Within DFT-LDA, Ra$_2$AsI (11$\bar{2}$0) (R$\bar{3}$m) (9.8 Å thick layer) is found to have a VBM depth below vacuum of 3.27 eV.
Within DFT-LDA, substitutional Mo on the Cr site in cubic Laves phase TaCr$_2$ (1-in-16 replacement) is found to have a DOS near E$_F$ (about ±0.4 eV) of 1.089 states/eV per atom.